Calculated properties

## Ta at the coincidence interface of Cu(111) with Ru(0001), one solute atom per 0.72 nm², matched at 13:12 surface cells, rotated by 16.1°, Ru strained by -2.7% and -2.7%
DFT (PBEsol) results
remark: the same calculation in r2SCAN missed its lab check; an idealized interface, with no sites tried inside the Ru; the conductor would break within itself first
Rice-Wang change in the work of separation per solute atom (negative if embrittling) (solute on the Cu fracture surface): 0.92 eV

## Ta at the Σ7 (0001) twist grain boundary in hcp Ru, one solute atom per 1.33 nm²
DFT (PBEsol) results
remark: only its sign in r2SCAN was checked against measurements
Rice-Wang change in the work of separation per solute atom (negative if embrittling) (solute left where the cleavage finds it): -0.08 eV

## Re at the Σ13 (510)[001] symmetric tilt grain boundary in bcc Mo, one solute atom per 0.76 nm²
RPBE results
remark: only its sign in r2SCAN was checked against measurements
Rice-Wang change in the work of separation per solute atom (negative if embrittling) (solute left where the cleavage finds it): 0.21 eV

## interfacial B in the Mo(110)/Ta-TaN(0001) coincidence interface (Ta-terminated TaN, WC structure type), one solute atom per 1.05 nm², with TaN strained 1.4% and -0.7% to fit a 15:14 surface-cell match at 0.4° rotation
DFT (PBEsol) results
remark: the same calculation in r2SCAN missed its lab check; an idealized interface, with no sites tried inside the TaN
Rice-Wang change in the work of separation per solute atom (negative if embrittling) (solute on the TaN fracture surface): 0.42 eV